DFT results

KAlGeO4 (space group P31c), Bi substituting for Ge, 1 in 6 / mBJ / net spin moment of the cell 1 μB / largest spin moment on one atom 0.282 μB
Ga3AsSb2 (space group P3m1) / PBE / lattice constant a 4.292 Å / lattice constant c 10.50 Å
B20 CoSi, (001) facet, 8.8 Å film / SevenNet-0+D3(BJ) (machine-learned potential) / surface energy 2.1 J/m²
ordered Cd0.8Hg0.2Te (space group Imm2), (100) facet, 4.6 Å film / PBE / electron affinity 3.1 eV
body-centered tetragonal OZn / HSE06@PBE / calculated band gap 2.6 eV; vs measured: OZn (P63mc): band gap = 3.3 eV (298 K)
hcp Mg (space group P63/mmc), (0001) surface, 15.4 Å film / EAM (force field) / surface energy 0.4 J/m²; vs measured: Mg (P63/mmc): mean surface energy = 0.79 J/m²
HfSSe (space group P3m1), two-dimensional structure, 3 layers / PBE+D3(BJ) / electron effective mass 0.39 electron masses
YAlSi (yttrium aluminum silicide) (space group Cmcm), (110) facet, 3.7 Å film / WC / work function 2.8 eV